crystal & space group & method & result \\
\hline
Zr$_{2}$MgN & C2/m & PBEsol & electronic density of states near the Fermi level (within about 0.2 eV) 0.713 states/eV per atom; mean Fermi velocity ⟨v$_{F}$⟩ 2.959 10⁵ m/s \\
InFe$_{2}$Se$_{2}$ & I4/mmm & r2SCAN-L & electronic density of states near the Fermi level (within about 0.2 eV) 0.430 states/eV per atom; spin polarization near the Fermi level 39.25 %; largest on-site spin moment 2.695 Bohr magnetons \\
In$_{3}$Ti$_{5}$ & Cmmm & HSE06 & electronic density of states near the Fermi level (within about 0.2 eV) 0.748 states/eV per atom; isotropic shear modulus μ (Hill approximation) 52.34 GPa; Young's modulus E in the Hill approximation 135.6 GPa; polycrystalline Poisson's ratio ν (Hill average) 0.295; polycrystalline longitudinal elastic wave velocity v$_{l}$ 5.249 km/s; isotropic aggregate V$_{S}$ 2.829 km/s \\
SnAuSc & P$\bar{6}$m2 & PBEsol & electronic density of states near the Fermi level (within about 0.2 eV) 0.512 states/eV per atom; mean Fermi velocity ⟨v$_{F}$⟩ 5.025 10⁵ m/s; isotropic shear modulus μ (Hill approximation) 44.27 GPa; Young's modulus E in the Hill approximation 116.2 GPa; energy relative to the P$\bar{6}$2m phase -4.77 meV per atom; polycrystalline Poisson's ratio ν (Hill average) 0.313 \\